crystal; space group; case; method; ΔEf [eV]
ZrPt5Si; P4/mmm; neutral Pt vacancy, Pt-rich; r2SCAN; 1.72
monoclinic Bi3SbS6; P2_1/m, monoclinic; Vac_S[0] center, S-rich; r2SCAN+rVV10; 1.47
cubic Ba4Ir6O19; I23, cubic; Vac_O[0] center, O-rich; r2SCAN; 1.07
orthorhombic CrHf2N4; Pbam, orthorhombic; Vac_N[0] center, N-rich; r2SCAN; -0.50
half-Heusler HfPtSn; -; Vac_Pt[0] center, Pt-rich; r2SCAN; 4.10
Li6ThZr2N6; P-31m; neutral N vacancy, N-rich; r2SCAN; 4.44
orthorhombic MnMoN2; Pbcm, orthorhombic; Vac_N[0] center, N-rich; r2SCAN; 2.34
Bi5As11O23; P1; neutral Bi vacancy, Bi-rich; r2SCAN+rVV10; 1.70
monoclinic Rb3Sc3Po2Se4; C2/m, monoclinic; Vac_Se[0] center, Se-rich; r2SCAN; 4.43
tetragonal Fe4Ni5Al10; I4/m, tetragonal; Vac_Fe[0] center, Fe-rich; r2SCAN; 0.16
cubic PdSn2; F-43m, cubic; Vac_Pd[0] center, Pd-rich; r2SCAN; 0.17
HfPt3; P63/mmc; neutral Hf vacancy, Hf-rich; r2SCAN; 5.80
tetragonal Mn3Co4Al; I4/mmm, tetragonal; Vac_Co[0] center, Co-rich; r2SCAN; 2.16
calcite-type aluminum orthoborate; -; Vac_O[0] center, O-rich; r2SCAN; 7.19
monoclinic Li3ScHfO5; Cm, monoclinic; Vac_O[0] center, O-rich; r2SCAN; 7.08
Hf3AlC2 MAX phase; -; Vac_Al[0] center, Al-rich; r2SCAN; 2.86